Computed values

ωB97X-D3(BJ) gives the gas-phase reaction between Cu(acac)2 and SiCl4 that forms Cu(acac)Cl and SiCl3OC(CH3)(CHC(CH3)(O)) (acac: acetylacetonate) a Cu-O distance (reacting bond in the first reactant) of 1.92 Å, a Cu-O Mayer bond order (reacting bond in the first reactant) of 1.16, a Hirshfeld charge on the Cu in the first reactant of 0.65 e, a Si-Cl distance (reacting bond in the second reactant) of 2.02 Å, a Si-Cl Mayer bond order (reacting bond in the second reactant) of 1.25 and a Hirshfeld charge on the Si in the second reactant of 0.34 e.